Formula  System  Functional  Remark  Result
anatase TiO2 supercell of 8 formula units containing 1 substitutional Be (Ti site) and 1 interstitial Be  relaxed to zero stress, lowest-energy configuration sampled, SG P1  PBEsol  not checked against measurements  lowest non-acoustic phonon frequency at the gamma point (25-atom cell, LO-TO splitting omitted) 72 1/cm; max. optical phonon freq. at Γ (25-atom cell, no NAC) 1031 1/cm
TiO2 in the rutile structure with Si occupying 1 of the Ti sites in 8 formula units  coherent (101) epilayer on SnO2 substrate, SG P1  PBEsol  not checked against measurements  lowest non-acoustic phonon frequency at the gamma point (24-atom cell, LO-TO splitting omitted) 70 1/cm; max. optical phonon freq. at Γ (24-atom cell, no NAC) 816 1/cm
Ruddlesden-Popper Ca3Zr2O7  stress-free, space group Cmc21  PBEsol  not checked against measurements  lowest non-acoustic phonon frequency at the gamma point (24-atom cell, LO-TO splitting omitted) 92 1/cm; max. optical phonon freq. at Γ (24-atom cell, no NAC) 741 1/cm
anatase TiO2 supercell of 16 formula units with 1 La and 1 Ta substituting for Ti  relaxed to zero stress, lowest-energy configuration sampled, SG C2  PBEsol  not checked against measurements  lowest non-acoustic phonon frequency at the gamma point (48-atom cell, LO-TO splitting omitted) 56 1/cm; max. optical phonon freq. at Γ (48-atom cell, no NAC) 897 1/cm
Ba-doped SrTiO3 perovskite (5 Ba replacing Sr per 8 f.u.)  SG Cm, 1 SQS cell, unstressed  PBEsol  not checked against measurements  lowest non-acoustic phonon frequency at the gamma point (40-atom cell, LO-TO splitting omitted) 94 1/cm; max. optical phonon freq. at Γ (40-atom cell, no NAC) 792 1/cm